Computed values

r²SCAN+rVV10 gives Y,Ga-codoped m-ZrO₂ (P21/c), 3.12% Y and 3.12% Ga per cation site, compensating V_O on 1.56% of O sites (zero pressure, one Zr₃₀YGaO₆₃ SQS) (remark: not checked against measurements) an E − E_Pca2_1 of -27.9 meV per formula unit.
r2SCAN predicts that P42/nmc-phase Hf₀.₅Zr₀.₅O₂ whose cation sites are 6.25% Ga and whose O sites are 1.56% vacant, the vacancies compensating the dopant (zero pressure, one Hf₁₅Zr₁₅Ga₂O₆₃ SQS) (remark: the same calculation in r2SCAN+rVV10 missed its lab check; the tetragonal cell has distorted in this method) has an E − E_Pca2_1 of 14.7 meV per formula unit.
r2SCAN predicts that aluminum–germanium co-doped tetragonal HfO₂ (P42/nmc), on 12.5% and 6.25% of cation sites respectively, with 3.12% of O sites vacant as compensation (zero pressure, one Hf₂₆Al₄Ge₂O₆₂ SQS) (remark: the same calculation in r2SCAN+rVV10 missed its lab check; the polar phase is strongly distorted; the tetragonal cell is distorted, and is tetragonal only on average) has an E − E_Pca2_1 of -75.8 meV per formula unit.
LDA predicts that co-substituted orthorhombic HfO₂ (space group Pbcn, No. 60) with 3.12% Al occupancy of the cation sites and 1.56% F occupancy of the anion sites (zero pressure, one Hf₃₁AlO₆₃F SQS) (remark: not checked against measurements) has an E − E_Pca2_1 of 106.8 meV per formula unit.
r²SCAN+rVV10 predicts that Al,Sc-codoped m-ZrO₂ (P21/c), 3.12% Al and 3.12% Sc per cation site, compensating V_O on 1.56% of O sites (zero pressure, one Zr₃₀AlScO₆₃ SQS) (remark: not checked against measurements) has an E − E_Pca2_1 of -33.4 meV per formula unit.
LDA predicts that P42/nmc-phase HfO₂ whose cation sites are 6.25% Lu and whose O sites are 1.56% vacant, the vacancies compensating the dopant (zero pressure, one Hf₃₀Lu₂O₆₃ SQS) (remark: the same calculation in r2SCAN+rVV10 missed its lab check) has an E − E_Pca2_1 of 31.9 meV per formula unit.
HSE06 on r²SCAN+rVV10 geometries predicts that tetragonal (P42/nmc) ZrO2 with Ce on 12.5% of the cation sites, with the dopants clustered on neighbouring sites (stress-free, Zr28Ce4O64 cell) (remark: the same calculation in r2SCAN+rVV10 missed its lab check) has an E − E_Pca2_1 of 14.8 meV per formula unit.
r²SCAN+rVV10 gives ZrO₂ + 6.25 at.% Ce (cation basis), orthorhombic Pbca, antipolar (zero pressure, one Zr₃₀Ce₂O₆₄ SQS) (remark: not checked against measurements) an E − E_Pca2_1 of -9.7 meV per formula unit.
HSE06 on r²SCAN+rVV10 geometries gives antipolar orthorhombic (Pbca) Hf0.5Zr0.5O2 with La on 3.12% of the cation sites, Sc on 3.12% of the cation sites and compensating vacancies on 1.56% of the O sites (stress-free, one quasi-random Hf15Zr15LaScO63 cell) (remark: not checked against measurements) an E − E_Pca2_1 of -9.7 meV per formula unit.
HSE06 on r²SCAN+rVV10 geometries gives tetragonal (P42/nmc) HfO2 with Y on 6.25% of the cation sites and Nb on 6.25% of the cation sites (stress-free, one quasi-random Hf28Y2Nb2O64 cell) (remark: the same calculation in r2SCAN+rVV10 missed its lab check) an E − E_Pca2_1 of 45.0 meV per formula unit.
PBEsol predicts that HfO₂ with the monoclinic P21/c structure, Er acceptors on 12.5% of the cation sublattice, O-site vacancies (3.12%) providing charge compensation (zero pressure, one Hf₂₈Er₄O₆₂ SQS) (remark: not checked against measurements) has an E − E_Pca2_1 of -34.7 meV per formula unit.
r²SCAN+rVV10 predicts that vacancy-compensated P42/nmc ZrO₂ with 6.25 cation% La and 1.56% of the O sites empty (dopants filling adjacent cation layers in sequence, layer normal along c of the polar phase) (Zr₃₀La₂O₆₃ supercell, zero stress) (remark: this method missed its lab check) has an E − E_Pca2_1 of -1.7 meV per formula unit.
PBEsol gives t-phase HfO₂ (P42/nmc) doped with 12.5% Nb (cation-site basis) and 6.25% N (anion-site basis) (zero pressure, one Hf₂₈Nb₄O₆₀N₄ SQS) (remark: the same calculation in r2SCAN+rVV10 missed its lab check) an E − E_Pca2_1 of 62.3 meV per formula unit.
PBEsol gives tetragonal (P42/nmc) Hf0.5Zr0.5O2 with Co on 3.12% of the cation sites and compensating vacancies on 1.56% of the O sites (stress-free, one quasi-random Zr16Hf15CoO63 cell) (remark: the same calculation in r2SCAN+rVV10 missed its lab check) an E − E_Pca2_1 of 35.5 meV per formula unit.
HSE06 on r²SCAN+rVV10 geometries gives monoclinic (P21/c) HfO2 with Mn on 6.25% of the cation sites and compensating vacancies on 3.12% of the O sites (stress-free, one quasi-random Hf30Mn2O62 cell) (remark: not checked against measurements) an E − E_Pca2_1 of -67.0 meV per formula unit.
PBEsol predicts that oxygen-deficient antipolar Pbca Hf₀.₅Zr₀.₅O₂ with cation fractions of 12.5% La and 6.25% Ce compensated by vacancies at 3.12% of the oxygen positions (zero pressure, one Hf₁₃Zr₁₃La₄Ce₂O₆₂ SQS) (remark: not checked against measurements; the polar phase is strongly distorted; the antipolar phase is strongly distorted) has an E − E_Pca2_1 of 4.5 meV per formula unit.